DFT results

TaRuCo2 [P4/mmm] by DFT-PBEsol -> lattice constant a 3.696 Å, lattice constant c 3.668 Å, density 13.25 g/cm³, mean distance to the nearest neighbour 2.604 Å
cubic potassium antimonide [Fm3̄m] by DFT (r2SCAN) -> lattice constant a 8.459 Å, density 2.624 g/cm³, mean distance to the nearest neighbour 3.663 Å; vs measured: a = 8.5 Å (cubic DO3), density 2.59 g/cm³ (cubic, X-ray density)
CdAs₂ (cadmium diarsenide) [I4₁22] by DFT-PBEsol -> lattice constant a 7.957 Å, lattice constant c 4.674 Å, density 5.886 g/cm³, mean distance to the nearest neighbour 2.533 Å, shortest distance from As to its first shell of neighbours 2.453 Å, longest distance from As to its first shell of neighbours 2.692 Å; vs measured: a = 7.95, c = 4.67 Å (powder, X-ray diffraction), density 5.8 g/cm³ (tetragonal)
ordered AlP₀.₅As₀.₅ [P3m1], +1.2% biaxial strain in the (11-20) plane by DFT-PBEsol -> lattice constant a 3.961 Å, lattice constant c 6.541 Å, density 3.016 g/cm³, mean distance to the nearest neighbour 2.408 Å, shortest distance from P to its first shell of neighbours 2.397 Å, longest distance from P to its first shell of neighbours 2.411 Å